crystal	system	functional	remark	electronic part (gas phase) of the Gibbs activation barrier at 25 °C [kJ mol⁻¹]	solvation contribution to the Gibbs free energy of activation (implicit solvent, 25 °C) [kJ mol⁻¹]	ΔZPE term of the free-energy barrier ΔG‡ at 25 °C [kJ mol⁻¹]	thermal enthalpy correction to ΔG‡ (excluding ZPE) at 25 °C [kJ mol⁻¹]	−TΔS‡ at 25 °C [kJ mol⁻¹]
aqueous cleavage of the Hf-N bond of Hf(NH2)3-NHHf(NH2)3 (a cluster model of a nitrogen-rich nitride of Hf) by HF with H3O⁺	3 further explicit waters, etchant at 1 mol/L, its parts already together, a path on which the metal first binds the new group	ωB97M-V/SMD//B3LYP-D4	this method missed its lab check; the metal has fewer neighbors than in many solids, so may react far more easily than its film; the metal may hold too few waters; ωB97M-V's barriers on metals are below measured ones; forms with a further bridge, which can be much lower, were left out	95.9	-37.3	-8.9	1.6	-7.2
Si(NHSiH₃)₃-NH₂ + 2 HF reaction in water (Si–N cleavage, silicon nitride cluster model)	3 further explicit waters, etchant at 1 mol/L, its parts already together, associative path	ωB97M-V/SMD//B3LYP-D4	this method missed its lab check; ωB97M-V's Si-N barriers are far below those from measured etch rates	8.6	1.0	8.0	-6.3	14.4
breaking of the silicon-silicon bond in Si(OH)₃-SiH₂OH (a molecular model of silicon) by liquid water	3 further explicit waters, in pure water, associative path	ωB97M-V/SMD//B3LYP-D4	this method missed its lab check	34.9	11.0	10.8	-5.8	55.8
aqueous cleavage of the Al-O bond of Al(OH)2(H2O)-OSi(OH)3 (a cluster model of a silicate of Al) by HF2⁻ with NH4⁺	3 further explicit waters, etchant at 1 mol/L, its parts already together, a path on which the metal first binds the new group	ωB97M-V/SMD//B3LYP-D4	this method missed its lab check; the metal has fewer neighbors than in many solids, so may react far more easily than its film; the metal may hold too few waters; ωB97M-V's barriers on metals are below measured ones; forms with a further bridge, which can be much lower, were left out	113.1	-55.2	-6.8	-5.4	11.9
the aqueous cleavage of the Si-C bond of Si(OH)2F-CH3 (a cluster model of a low-k organosilicate) by OH⁻	3 further explicit waters, etchant at 1 mol/L, associative path	ωB97M-V/SMD//B3LYP-D4	this method missed its lab check	142.8	-3.2	-8.9	-1.9	6.4
aqueous cleavage of the Si-N bond of Si(OH)3-NHSiH3 (a cluster model of silicon nitride) by HO2⁻ (keeping its O-O bond)	3 further explicit waters, etchant at 1 mol/L, associative path	ωB97M-V/SMD//B3LYP-D4	this method missed its lab check; ωB97M-V's Si-N barriers are far below those from measured etch rates	37.2	8.6	-2.5	-5.8	14.4
hydrolytic cleavage of the Ge–Cl bond in Ge(OH)₃-Cl in liquid water	3 further explicit waters, in pure water, associative path	ωB97M-V/SMD//B3LYP-D4	this method missed its lab check	-30.9	-2.6	12.6	-5.4	54.6
aqueous Si–N bond cleavage in SiF₃-N(SiH₃)₂ (Si3N4 cluster model) by H2O with the assistance of NH₃	3 further explicit waters, etchant at 1 mol/L, associative path	ωB97M-V/SMD//B3LYP-D4	this method missed its lab check; ωB97M-V's Si-N barriers are far below those from measured etch rates	63.1	8.5	-14.1	-1.3	1.8
cleavage of the Si–C bond in Si(OH)₃-CH₂SiH₃ (model cluster for SiC or SiCO) by aqueous F⁻	2 further explicit waters, etchant at 1 mol/L, associative path	ωB97M-V/SMD//B3LYP-D4	this method missed its lab check	-65.1	127.8	4.1	-1.1	51.6
Si(NH₂)(OH)₂-OSiH₃ + HF₂⁻ reaction in water (Si–O cleavage, silicon oxynitride cluster model)	3 further explicit waters, etchant at 1 mol/L, associative path	ωB97M-V/SMD//B3LYP-D4	this method missed its lab check; probably overstates the barrier, as another protonated group would leave first	47.7	12.3	-3.9	-2.7	6.7
N(CH₃)₄⁺-assisted Si–O cleavage by aqueous OH⁻ in the Si(OH)₂F-OSi(OH)₃ model of SiO₂	3 further explicit waters, etchant at 1 mol/L, its parts already together, associative path	ωB97M-V/SMD//B3LYP-D4	this method missed its lab check	41.3	-3.3	2.3	-3.0	5.9
Si–N bond-breaking step in wet etching of silicon nitride by aqueous HF (SiF-NH at one corner of a Si₄(NH)₆ cage cluster, H at the others)	3 further explicit waters, etchant at 1 mol/L, associative path	ωB97M-V/SMD//B3LYP-D4	this method missed its lab check; ωB97M-V's Si-N barriers are far below those from measured etch rates	-14.8	-10.0	9.1	3.7	43.8
aqueous cleavage of the Ge-Si bond of Ge(OSiH3)2(SiH3)-SiH3 (a cluster model of SiGe under its native oxide) by HF	3 further explicit waters, etchant at 1 mol/L, associative path	ωB97M-V/SMD//B3LYP-D4	this method missed its lab check; ωB97M-V's barriers for Ge and SiGe are far above those from measured etch rates	160.6	-61.5	3.0	0.3	53.1
cleavage of the Hf–O bond by HCl in water for the Hf(OH)₂F-OHf(OH)₃ cluster model of HfO₂	3 further explicit waters, etchant at 1 mol/L, its parts already together, a path on which the metal first binds the new group	ωB97M-V/SMD//B3LYP-D4	this method missed its lab check; the metal has fewer neighbors than in many solids, so may react far more easily than its film; the metal may hold too few waters; ωB97M-V's barriers on metals are below measured ones; forms with a further bridge, which can be much lower, were left out	78.2	-16.1	-3.9	-0.6	-0.2
GeH₂(GeH₃)-H + HO₂⁻ reaction (aqueous Ge–H oxidation, Ge cluster model)	3 further explicit waters, etchant at 1 mol/L, one-step oxidation	ωB97M-V/SMD//B3LYP-D4	this method missed its lab check; B3LYP-D4 and ωB97M-V disagree, so the saddle may be misplaced; probably too high, as this functional overestimates saddles with a long O-O bond; ωB97M-V's barriers for Ge and SiGe are far above those from measured etch rates	95.5	2.2	-3.7	2.0	43.9
aqueous cleavage of the Si-N bond of SiCl(OH)2-NHSiH3 (a cluster model of nitride with leftover Cl) by H3PO4	3 further explicit waters, etchant at 1 mol/L, associative path	ωB97M-V/SMD//B3LYP-D4	this method missed its lab check; ωB97M-V's Si-N barriers are far below those from measured etch rates	-127.1	91.9	11.7	-4.4	66.5
cleavage of the Si–N bond of the silicon nitride cluster model Si(NH₂)₃-N(SiH₃)₂ by HF in aqueous solution	3 further explicit waters, etchant at 1 mol/L, associative path	ωB97M-V/SMD//B3LYP-D4	this method missed its lab check; probably overstates the barrier, as another protonated group would leave first; ωB97M-V's Si-N barriers are far below those from measured etch rates	32.2	45.6	-10.3	-4.9	11.8
aqueous-phase Si–N bond scission by F⁻/NH₄⁺ in the SiN_x model cluster Si(NHSiH₃)₂(OH)-NHSiH₃	3 further explicit waters, etchant at 1 mol/L, its parts already together, associative path	ωB97M-V/SMD//B3LYP-D4	this method missed its lab check; a lower path may exist; ωB97M-V's Si-N barriers are far below those from measured etch rates	-13.8	26.0	10.4	-0.9	57.2
Si–O bond cleavage in SiF₃-OSi(CH₃)₃ (silylated oxide or low-k film cluster model) by OH⁻ in aqueous solution	3 further explicit waters, etchant at 1 mol/L, associative path	ωB97M-V/SMD//B3LYP-D4	this method missed its lab check	85.6	-15.7	-5.5	-7.9	18.1
acid hydrolysis of the Ge–O bond in the GeO₂ cluster model Ge(OH)₃-OGeH₃ by aqueous H₃O⁺	3 further explicit waters, etchant at 1 mol/L, associative path	ωB97M-V/SMD//B3LYP-D4	this method missed its lab check; probably too high, as the hydronium must stay beside the bond	-20.7	0.4	9.6	-7.4	72.1
H₃PO₄-promoted aqueous-phase hydrolysis of the Si-N linkage in the Si(CH₃)(NH₂)₂-NHSiH₃ cluster representing SiCN	3 further explicit waters, etchant at 1 mol/L, associative path	ωB97M-V/SMD//B3LYP-D4	this method missed its lab check; probably overstates the barrier, as another protonated group would leave first; ωB97M-V's Si-N barriers are far below those from measured etch rates	86.3	-37.5	-7.9	-3.4	7.4
the aqueous oxidation of the Si-H bond of Si(SiH3)(NH2)(OH)-H (a cluster model of silicon with nitrogen) by HO2⁻	3 further explicit waters, etchant at 1 mol/L, multistep oxidation	ωB97M-V/SMD//B3LYP-D4	this method missed its lab check; probably overstates the barrier, as another protonated group would leave first; probably too high, as this functional overestimates saddles with a long O-O bond	17.3	44.3	-7.7	-2.7	7.2
aqueous cleavage of the Si-Si bond of SiH2(OH)-SiH2BH3⁻ (a cluster model of boron-doped silicon) by OH⁻	3 further explicit waters, etchant at 1 mol/L, associative path	ωB97M-V/SMD//B3LYP-D4	this method missed its lab check; continuum solvation is poor at so high a charge; B3LYP-D4 and ωB97M-V disagree, so the saddle may be misplaced	244.8	-224.7	15.5	-3.0	58.9
wet-etch reaction in which NH₃ in water breaks the Si-Si bond of silicon modeled as a Si(SiH₃)₂(OH)-SiH₃ cluster	3 further explicit waters, etchant at 1 mol/L, direct path with no adduct	ωB97M-V/SMD//B3LYP-D4	this method missed its lab check	104.6	-58.6	11.2	-5.1	65.5